First-principles data

At the r2SCAN+U level, MgMnO4 (space group C2221) shows an absorptance averaged over the solar spectrum in the opaque limit of 80 %, a visible light transmittance of a 10 nm film of 71 %, a spectral width of the indefinite-permittivity range of 0.06 eV and an average interband contribution to Im(ε) in the 800–2500 nm range of 2.3.

According to r2SCAN, Zr5Au3 (space group P4/mmm) has a magnetic moment of 0.00 μ_B/atom.

According to r2SCAN, YInAl (space group P-6m2) has an average interband contribution to Im(ε) in the 800–2500 nm range of 24.

According to r2SCAN, VCo3Al2 (space group P4/mmm) has a fractional change in magnetic moment per fractional change in volume of 1.51 and a bulk modulus −V(∂P/∂V) of 184 GPa.

At the GW (G0W0 from r2SCAN) level, ordered Hg0.5Zn0.5Te (space group P-4m2) shows a calculated direct band gap of 1.04 eV, a QP weight at the VBM of 0.75, a QP renormalization factor Z_CBM of 0.77, a calculated band gap with SOC of 0.79 eV and a calculated smallest same-k valence-to-conduction gap with SOC of 0.79 eV.

According to r2SCAN, Mg5Cu3 (space group P4/mmm) has a compression modulus of 61 GPa.

At the r2SCAN level, RbKPb2Sb2 (space group P3m1) shows an Eg (r2SCAN, no SOC) of 0.56 eV.

At the r2SCAN level, Sc6VBi2 (space group P-62m) shows a bare intraband plasma frequency ħω_p of 1.50 eV, a smallest eigenvalue of the unscreened plasma frequency tensor of 1.08 eV, a ħω of the lowest plasmon of 13.78 eV, an absorptance averaged over the solar spectrum in the opaque limit of 52 %, a visible light transmittance of a 10 nm film of 31 % and a spectral width of the indefinite-permittivity range of 0.00 eV.

According to r2SCAN, Mg3Zr2Pt2 (space group R-3m) has a ρλ product along the least favorable axis of 32.1 ×10⁻¹⁶ Ω m².

At the r2SCAN level, TiVZn (space group P2_1/m) shows a compression modulus of 112 GPa.

According to r2SCAN, LaAu4Al8Si (space group P4mm) has an imaginary part of the interband dielectric function at 0.5 eV of 101, an imaginary part of the interband dielectric function at 0.75 eV of 58, an imaginary part of the interband dielectric function at 1 eV of 32, an imaginary part of the interband dielectric function at 1.25 eV of 20, an imaginary part of the interband dielectric function at 1.5 eV of 15 and an imaginary part of the interband dielectric function at 2 eV of 12.

According to r2SCAN shifted to the HSE06 gap + SOC, FrLiCdTe2 (space group I-4m2) has a static index of refraction (electronic only) of 2.40, a clamped-ion dielectric permittivity ε(∞) of 5.74, a RI at 589 nm of 2.67, an optical birefringence (λ → ∞) of 0.032, a birefringence (λ = 589 nm) of 0.046 and an energy at which direct absorption first reaches 1 per micrometre of 2.05 eV.